Q: What does LDA + Landauer transport give for Mn at the Σ9 (221)[1-10] symmetric tilt grain boundary in fcc Rh (substituting for Rh, 2.31 solute atoms per nm²) (remark: the same calculation in r2SCAN missed its lab check on pure metals' clean boundaries; what a magnetic solute adds depends strongly on the functional; may not be converged)?
A: The AR_↑ is 0.843 fΩ m² and the RA_↓ is 1.03 fΩ m².

Task: estimate the LDA + Landauer transport result for the Ti impurity in a Σ5(001) twist boundary of FCC Cu (solute in place of Cu, solute density per area 3.13 nm⁻²) (remark: the same calculation in r2SCAN missed its lab check on pure metals' clean boundaries; what a magnetic solute adds depends strongly on the functional; the functionals differ on the solute's moment; may not be converged; its magnetic state is unsure).
Answer: AR_↑ 1.44 fΩ m² and RA_↓ 1.44 fΩ m²